P at the Σ9 (114)[1-10] symmetric tilt grain boundary in fcc Ir, one solute atom per 1.25 nm² by DFT-PBEsol (remark: the same calculation in r2SCAN missed its lab check) => segregation energy from a substitutional site in bulk Ir (negative if bound) (most stable site) -2.12 eV